DFT results

rev-vdW-DF2 predicts that a 2D slab of BiSnSbTe4 [R3m] (1-layer-thick film) (remark: doubtful) has a CBM depth below vacuum of 4.56 eV.
PBEsol gives an ordered Hg0.2Zn0.8S(11-20) slab [R3m] (5.8 Å slab) an IP of 5.92 eV.